Calculated properties

compound, space group, functional, result
FeSb2, I4/mcm, r2SCAN, D(E_F) with spin-orbit interaction 0.48 per eV per atom
MnSn2SbO8, Cmmm, r2SCAN+U, theoretical density 6.52 g/cc
Ca3Y5S8, R-3m, r2SCAN, N(E_F) 0.34 per eV per atom
C13H12O2S2, P-1, r2SCAN+rVV10, C 2p electron count per atom (filled states) 2.9; centroid of the occupied C 2p PDOS (E_VBM = 0) -4.74 eV; H 1s electron count per atom (filled states) 0.7; centroid of the occupied H 1s PDOS (E_VBM = 0) -5.88 eV; O 2p electron count per atom (filled states) 4.8; centroid of the occupied O 2p PDOS (E_VBM = 0) -3.04 eV